{"compound": "B1 O1 W4(100) slab", "space_group": "I-4m2, No. 119", "system": "d_slab = 8.7 Å", "method": "DFT-PBE", "N(E) within ~0.2 eV of EF [states/eV per atom]": 0.518}
{"compound": "B1 NbC(110) slab", "system": "d_slab = 9.4 Å", "method": "DFT-r2SCAN", "N(E) within ~0.2 eV of EF [states/eV per atom]": 0.375}
{"compound": "Co1 Mn1", "space_group": "R-3m, No. 166", "method": "DFT-PBEsol", "remark": "doubtful", "N(E) within ~0.2 eV of EF [states/eV per atom]": 1.672, "average vF [10⁵ m/s]": 3.185}
{"compound": "B2 MgLa", "space_group": "Pm-3m", "system": "(110) surface, 16.8 Å film", "method": "PBE+D3(BJ)", "N(E) within ~0.2 eV of EF [states/eV per atom]": 1.109}
{"compound": "costibite CoSbS", "method": "DFT-PBE", "remark": "doubtful", "N(E) within ~0.2 eV of EF [states/eV per atom]": 0.203}
{"compound": "rock-salt TiN", "method": "SCAN", "N(E) within ~0.2 eV of EF [states/eV per atom]": 0.409, "average vF [10⁵ m/s]": 7.323}
{"compound": "Si2 Ta1", "system": "(001)-cut slab, ~9 Å thick", "method": "revPBE", "N(E) within ~0.2 eV of EF [states/eV per atom]": 0.798}
{"compound": "S1 Ti1(11-20) slab", "space_group": "P-6m2, No. 187", "system": "d_slab = 11.2 Å", "method": "DFT-PBE", "N(E) within ~0.2 eV of EF [states/eV per atom]": 0.810}
{"compound": "Co1 Ru1 Si2", "space_group": "P4/mmm, No. 123", "method": "DFT-PBEsol", "N(E) within ~0.2 eV of EF [states/eV per atom]": 0.456, "average vF [10⁵ m/s]": 3.888}
{"compound": "B1 ZrN", "method": "LDA (VWN)", "N(E) within ~0.2 eV of EF [states/eV per atom]": 0.330, "average vF [10⁵ m/s]": 10.28}
{"compound": "C1 N2 Ta2 W1", "space_group": "Amm2, No. 38", "method": "DFT-PBEsol", "N(E) within ~0.2 eV of EF [states/eV per atom]": 0.086}
{"compound": "Ge3 Pt1 Sr1(100) slab", "space_group": "I4mm, No. 107", "system": "d_slab = 4.5 Å", "method": "DFT-r2SCAN", "N(E) within ~0.2 eV of EF [states/eV per atom]": 0.603}
{"compound": "orthorhombic OsB2(100) slab", "space_group": "Pmmn, No. 59", "system": "d_slab = 4.3 Å", "method": "DFT-PBE", "N(E) within ~0.2 eV of EF [states/eV per atom]": 0.428}
{"compound": "Ge2 Ni1 Pt1(010) slab", "space_group": "Pmc21, No. 26", "system": "d_slab = 11.9 Å", "method": "DFT-PBEsol", "N(E) within ~0.2 eV of EF [states/eV per atom]": 0.538}
{"compound": "FeB-type TiSi", "space_group": "Pnma", "system": "(010) surface, 9.1 Å film", "method": "DFT-PBE", "N(E) within ~0.2 eV of EF [states/eV per atom]": 0.587}
{"compound": "Cu3Ga", "space_group": "P63/mmc", "system": "(0001) surface, 6.4 Å film", "method": "PW91", "N(E) within ~0.2 eV of EF [states/eV per atom]": 0.431}
{"compound": "Mg1 Si1(010) slab", "space_group": "P-1, No. 2", "system": "d_slab = 5.8 Å", "method": "DFT-r2SCAN", "N(E) within ~0.2 eV of EF [states/eV per atom]": 0.287}
{"compound": "As2 Pt1", "system": "(001)-cut slab, around 11 angstroms thick, outermost arsenic swapped out for bismuth", "method": "DFT-PBE", "N(E) within ~0.2 eV of EF [states/eV per atom]": 0.487}
{"compound": "CoAl", "space_group": "C2/m", "system": "(001) surface, 11.6 Å film", "method": "DFT-PBEsol", "N(E) within ~0.2 eV of EF [states/eV per atom]": 0.858, "spin polarisation of the electronic states near the Fermi level [%]": -23.49, "max. atomic spin moment ms [μ_B]": 0.528}
{"compound": "Pb3GeSn2", "space_group": "P3m1", "system": "(11-20) surface, 9.5 Å film", "method": "WC", "remark": "doubtful", "N(E) within ~0.2 eV of EF [states/eV per atom]": 0.299}
{"compound": "Al3 La1", "system": "(0001)-cut slab, ~9 Å thick", "method": "r2SCAN+rVV10", "remark": "doubtful", "N(E) within ~0.2 eV of EF [states/eV per atom]": 0.525}
{"compound": "TiVO4", "space_group": "Cmmm", "system": "(100) surface, 9.7 Å film", "method": "DFT-PBE", "N(E) within ~0.2 eV of EF [states/eV per atom]": 0.324, "spin polarisation of the electronic states near the Fermi level [%]": 97.90, "max. atomic spin moment ms [μ_B]": 0.987}
{"compound": "Ga1 Ni2 Sb1", "space_group": "Pmn21, No. 31", "method": "DFT-PBE", "N(E) within ~0.2 eV of EF [states/eV per atom]": 0.316}
{"compound": "rutile CrO2", "space_group": "P42/mnm", "system": "(100) surface, 4.4 Å film", "method": "DFT-PBEsol", "N(E) within ~0.2 eV of EF [states/eV per atom]": 0.345, "spin polarisation of the electronic states near the Fermi level [%]": 100, "max. atomic spin moment ms [μ_B]": 1.627}
{"compound": "rutile-type PdF2(001) slab", "system": "d_slab = 6.9 Å", "method": "DFT-PBEsol", "N(E) within ~0.2 eV of EF [states/eV per atom]": 0.890}
{"compound": "C2 Mo1 Si1(11-20) slab", "space_group": "R3m, No. 160", "system": "d_slab = 9.3 Å", "method": "RPBE", "N(E) within ~0.2 eV of EF [states/eV per atom]": 0.465}
{"compound": "Ta2NbTe6", "space_group": "C2/m", "system": "(010) surface, 5.4 Å film", "method": "DFT-PBEsol", "N(E) within ~0.2 eV of EF [states/eV per atom]": 0.658}
{"compound": "WMoS2Te2", "space_group": "Pm", "system": "sheet, 1 layer", "method": "DFT (LDA)", "N(E) within ~0.2 eV of EF [states/eV per atom]": 0.346}
{"compound": "Ge1 Sn1(100) slab", "space_group": "Pmm2, No. 25", "system": "H-capped slab of thickness 15.3 Å", "method": "DFT-PBE", "N(E) within ~0.2 eV of EF [states/eV per atom]": 0.015}
{"compound": "Au1 Ni2 Sn1", "space_group": "Cmcm, No. 63", "method": "DFT-PBEsol", "N(E) within ~0.2 eV of EF [states/eV per atom]": 0.531}
{"compound": "Ga3 Lu1(111) slab", "space_group": "Pm-3m, No. 221", "system": "d_slab = 9.6 Å", "method": "DFT-r2SCAN", "remark": "doubtful", "N(E) within ~0.2 eV of EF [states/eV per atom]": 0.510}
{"compound": "Al2 Cu1 Ir1(110) slab", "space_group": "P4/mmm, No. 123", "system": "d_slab = 10.5 Å", "method": "DFT-PBE", "remark": "doubtful", "N(E) within ~0.2 eV of EF [states/eV per atom]": 0.365}